DFT results

- hydroxylated m-HfO2 (-111) with 2.3/nm² terminal OH and 2.3/nm² bridging OH, subsequently modified by adding HCl (0.8/nm²), recoil ejection of HfCl from the surface, 14.87 eV kick of the HfCl group as a whole away from the surface along its normal, attached through 6 Hf-O bonds, Hf 2.41 Å below the topmost atom, 1.31 nm² cell at 0 K, one trajectory, fragment = kicked atoms with any co-departing ligands, minus dropped ones: r2SCAN molecular dynamics (remark: may be off, as the trajectory didn't conserve energy well) rise of the departing fragment (at 176.8 fs) 3.51 Å, rise of the departing fragment (at 229.3 fs) 4.00 Å, rise of the departing fragment (at 289.3 fs) 4.50 Å, rise of the departing fragment (at 361.3 fs) 5.01 Å